First-principles data

| Formula | Space group | Case | Method | Remark | Electron band mass [m_e] |
|---|---|---|---|---|---|
| C22H18N4O6S2 | P21/c | +1.5% strain applied along the [100] axis | r2SCAN+D3(BJ)-ATM | doubtful | 5.10 |